DFT results

Calculations on TiW2CrN2 (P4mm, No. 99) with PBEsol yield a DOS near EF (about ±0.2 eV) of 0.325 states/eV per atom, a G_VRH of 179.9 GPa, an E_VRH of 456.4 GPa, a C11 of 571.2 GPa, a C12 of 250.5 GPa and a C13 of 187.7 GPa.
Calculations on Sc3Rh4Zn (R-3m) with HSE06 yield a DOS near EF (about ±0.2 eV) of 0.216 states/eV per atom.
With PBEsol, we obtain for Ge2Si2C (010) (Cm, No. 8) (5.4-Å-thick slab) a DOS near EF (about ±0.2 eV) of 0.410 states/eV per atom.
Calculations on BaMgPdAl (11-20) (R3m, No. 160) (8.9-Å-thick slab) with r2SCAN yield a DOS near EF (about ±0.2 eV) of 0.743 states/eV per atom.